Task: estimate the PBEsol ΔSCF on r2SCAN+rVV10 geometries result for an In atom (in C2H6InO3; bonded to 2 C, and to 2 O of the surface) of the adsorbed product of the step O-InMe2* + O3 → O-InMe(CH2-OOOH)* (earlier: InMe3 binds at O-H and loses Me as CH4) on hydroxylated bixbyite In2O3(111) surface with 3.4 bridging OH groups per nm² (coverage 0.56 per nm²) (remark: not checked against measurements; the product may have lower forms).
Answer: In 3d5/2 core-level shift vs. In bonded to 3 C in gas-phase TMIn -1.33 eV